First-principles data

ZrPtPb (F-43m) by r²SCAN -> formation energy -0.9 eV/atom
Cu2Al3 (P-3m1) by PBEsol (remark: without LO-TO splitting) -> top zone-centre optical mode 356 cm^-1
ordered Cs0.5Rb0.5AuTeSe2 (C2) by r2SCAN+D3(BJ)-ATM -> me* 0.38 m_e
ordered HgS0.25Se0.25Te0.5 (I-42m), -2.4% [110] uniaxial strain by BEEF-vdW (remark: without LO-TO splitting) -> top zone-centre optical mode 206 cm^-1
LiInMn2Sn2 (Imma) by r²SCAN -> crystallographic density Dx 6.034 g/cc, average distance from each atom to its closest neighbor 2.827 Å, lattice parameter along the a axis 6.198 Å, c-axis length 13.38 Å, average distance between In and its 9 nearest neighbours 3.042 Å, average distance between Li and its 9 nearest neighbours 3.050 Å
CuAl (Pnma) by PET-OMat-S (machine-learned potential) (remark: without LO-TO splitting) -> top zone-centre optical mode 353 cm^-1
NbTiGe (P-62m) by BLYP -> calculated energy band gap 0.0 eV
CoNi3Si8 (Pm-3m), -0.75% [110] uniaxial strain by BEEF-vdW -> average DOS within approximately ±0.4 eV of the Fermi level 0.192 states/eV per atom, strain energy 0.510 meV atom⁻¹, tension-positive uniaxial stress -1.512 GPa